isolated neutral Ar–Ta atom pair, energies in the center-of-mass system, classical scattering by the repulsive branch of the lowest state identified by scalar-relativistic PBE0 (remark: not checked against measurements) -> transport cross section at 100 eV 4.31 Å², transport cross section at 300 eV 2.62 Å², transport cross section at 1000 eV 1.39 Å², transport cross section at 3000 eV 0.718 Å²
wurtzite BeO [P63mc], C on Be's site, charge -4, C relaxed off the site, like an interstitial beside a vacancy, no free-carrier scattering, 1e20 defects/cm³ by HSE06 (partly with r²SCAN force constants) + T-matrix and Boltzmann transport (remark: the same calculation in r2SCAN missed its lab check on dopants that give free carriers; the defect's scattering is probably a little low) -> average defect scattering rate of 3 THz phonons from the force-constant difference alone 12 ns⁻¹, average defect scattering rate of 4 THz phonons from the force-constant difference alone 62 ns⁻¹, average defect scattering rate of 6 THz phonons from the force-constant difference alone 290 ns⁻¹, average defect scattering rate of 8 THz phonons from the force-constant difference alone 300 ns⁻¹, average defect scattering rate of 12 THz phonons from the force-constant difference alone 280 ns⁻¹, average defect scattering rate of 16 THz phonons from the force-constant difference alone 350 ns⁻¹
In-Ga-Zn oxide (amorphous, 5:1:6 metal atomic ratio), In atom (neighbours O at 2.08, 2.12, 2.13, 2.15 and 2.17 Å; nearest metal Zn at 3.02 Å; 4.37 Å from the defect) at an O vacancy holding one H (charge 0; as H on metal; the missing O was bonded to 2 In and 2 Zn; nearest metals In at 1.8 Å, In at 2.0 Å, In at 2.5 Å, Zn at 2.5 Å and Zn at 2.8 Å) by r²SCAN (remark: not checked against measurements; a learned potential made the glass; it may ionize in a larger cell; this method's Ga and In couplings were 30 to 70% too small in two measured radicals; the isotropic part lacks core polarization; this form is never the stable one in HSE06) -> ¹¹⁵In Fermi contact hyperfine coupling 56.6 MHz, ¹¹⁵In A-tensor principal value (smallest by absolute value) 53.6 MHz, principal value of A(¹¹⁵In) with the second-largest magnitude 53.8 MHz, principal ¹¹⁵In hyperfine coupling constant of greatest magnitude 62.4 MHz
NaSnS2 [R-3m], r2SCAN-relaxed structure by HSE06 (remark: the lattice has imaginary phonons at 295 K in one or more functionals) -> resistivity–mean free path product for transport along a, constant-λ approximation 16.8 ×10⁻¹⁶ Ω m², ρ₀λ product along c (constant mean free path approximation) 41.2 ×10⁻¹⁶ Ω m², resistivity-mean free path product ρλ in the constant-λ approximation (from the orientationally averaged conductivity) 20.9 ×10⁻¹⁶ Ω m²
amorphous SiO2 with 4.1 OH per nm², reaction O-H* + MoO2Cl2 → O-MoO2Cl* + HCl at a full inhibitor layer of dichlorodimethylsilane (bound by SiMe2Cl2 + H* → SiC2H6Cl* + HCl; 2.8 per nm²), less one molecule per cell,, 1.45 nm² cell by HSE06-D3(BJ)//r²SCAN+rVV10 (remark: not checked against measurements; one patch of a glass that a learned potential made; the slab has a lower form) -> ΔE‡ relative to the separated reactants 0.15 eV, transition-state energy relative to the adsorbed state 0.96 eV, energy of the adsorbed products relative to the separated reactants -0.35 eV, overall reaction energy, separated reactants to separated products -0.18 eV
electron-attachment-induced cleavage of vapor-phase RuH2F2 into neutral RuH2F and the atomic fluorine anion by PBE0-D3(BJ)//ωB97X-D3(BJ) (remark: not checked against measurements; a species has a lower, rearranged form) -> minimum energy thermochemically required for the reaction at 0 K 1.59 eV
baddeleyite-type HfO2, Re_Hf, total magnetic moment 1 μB for q = +2 and 2 μB for q = +1 by r²SCAN (remark: such values missed their lab check) -> reorganization energy in charge state +2, from the optimized geometry of charge state +1 0.85 eV, Huang–Rhys factor in charge state +2, starting from the geometry of charge state +1 19, effective phonon energy ħΩ in charge state +2, along the +2/+1 configuration coordinate 36 meV, reorganization energy in charge state +1, from the optimized geometry of charge state +2 0.91 eV, Huang–Rhys factor in charge state +1, starting from the geometry of charge state +2 21, effective phonon energy ħΩ in charge state +1, along the +2/+1 configuration coordinate 37 meV
amorphous Al2O3 surface bearing 7.2 OH groups per nm², WCl5 adsorbed, 1.11 nm² periodic slab model by r²SCAN+rVV10 (remark: includes a surface proton's move; one patch of a glass that a learned potential made; the adsorbed molecule has a nearly broken bond; the slab has a lower form) -> shortest distance from the molecule's W to the surface's O 1.79 Å, shortest distance from the molecule's Cl to the surface's Al 2.29 Å, shortest distance from the molecule's Cl to the surface's H 2.10 Å, adsorption-induced elongation of the molecule's longest-stretched W-Cl bond 24 %, net molecular charge in the adsorbed state (Bader partitioning) -0.52 e
nitrided SiO2 layer on (001)-oriented Si, N atom (bonded to 3 Si at 1.72 to 1.80 Å; 0.4 Å into the amorphous SiO2 from the interface) in a stack by HSE06 ΔSCF (remark: atoms' shifts narrowly missed their lab check; one small model of the interface) -> binding energy of the nitrogen 1s core level with respect to the top of the silicon valence band, calibrated on one measured line 397.44 eV
zinc-blende InP [F-43m], Fe on In's site, charge -1, 4 unpaired electrons, no free-carrier scattering, 1e20 defects/cm³ by r²SCAN + T-matrix and Boltzmann transport (remark: this method missed its lab check on dopants that give free carriers; the defect's scattering is probably a little low; leaves out scattering by the defect's spin or reorientation) -> lattice thermal conductivity at 300 K with a boundary scattering length of 20 nm 4.07 W/(m K), lattice thermal conductivity at 300 K with a boundary scattering length of 100 nm 9.61 W/(m K), lattice thermal conductivity at 300 K with a boundary scattering length of 1000 nm 21.1 W/(m K)
[GeF(OH)4]⁻ + H2O = [GeF(OH)5]²⁻ + H⁺ (aqueous) by DLPNO-CCSD(T)/CBS//B3LYP-D4 plus ωB97M-V/SMD solvation with no outer waters and a literature proton hydration energy (remark: the same calculation in ωB97M-V/SMD missed its lab check; the method's mean absolute error on like measurements is 4.4 log units) -> acid ionization constant (pK_a) at 25 °C 23.1
4H-SiC [P6_3mc], Cl_C-H_i associate, 4H polytype, charge +1, spin 1/2, on the quasi-cubic site of C, about C1 symmetry, nucleus: Cl with 4 Si at 2.21 to 2.51 Å, part of the defect, 2.51 Å from the atom with the most spin by DD-PBE0 on HSE06 geometries -> Voronoi atomic spin population ρ 0.023 electrons